## bare Cu(100), surface Cu atom (bonded to H and 8 Cu, and to Si of the adsorbate; 0.1 Å above the adsorbate-free surface's top heavy atom; Cu-Cu 2.47 to 2.68 Å, Cu-adsorbate Si 2.38 Å; one of 2 alike) beside reacted SiH4 (split into SiH2 (on Cu) and 2 × H (on Cu)), coverage 0.99 per nm²
r2SCAN ΔSCF on r2SCAN+rVV10 geometries results
remark: its lab check passed, but had no case like this; other products may be lower
Fermi-referenced Cu 2p3/2 XPS binding energy calibrated to a single measured peak: 933.05 eV
Cu 2p3/2 relative binding energy (substrate line set to zero): 0.25 eV
initial-state term of ΔEB(Cu 2p3/2) relative to the substrate line: 0.39 eV
final-state (screening) contribution to the Cu 2p3/2 binding energy shift from the substrate line: -0.14 eV